Simulation summary

Compound	Symmetry	System	Functional	Formation energy [eV]
scandium telluride Sc₂Te₃	No. 2	neutral point defect V_Sc (site 1 of 2), 30-site supercell, μ_Te at the Te-rich limit	r2SCAN	1.1